First-principles data

At the r2SCAN+rVV10 level, monoclinic OsC2O2Cl2 (C2/c) shows a chain binding energy of 142 meV/Å.
At the r2SCAN+rVV10 level, tetragonal SeO2 (P42/mbc) shows a chain binding energy of 356 meV/Å and a dispersion-uncorrected chain binding energy E_b of 267 meV/Å.
At the r2SCAN+D4 level, hexagonal YBr3 (P63/mmc) shows a chain binding energy of 67 meV/Å and a dispersion-uncorrected chain binding energy E_b of 20 meV/Å.